When 3C-SiC:NV⁻ at an applied strain of (+0.3, +0.3, +2)% is calculated with VASP (PBE, k-mesh), the zero-phonon line is 0.9373 eV and the z component of the Stark dipole is -0.338 D. We ran our DFT code (PBE) on C-doped h-BN under an applied strain of (+1, 0)% with dopants on B sites (0,0), (1,0), (1,1), (2,1) and N sites (-1,0), (0,-1), (0,0), (1,1) and found that its zero-phonon line is 1.442 eV, its HR factor S is 1.56, its dipole moment change on excitation is 13.9 D and its triplet-state energy is 1.05 eV.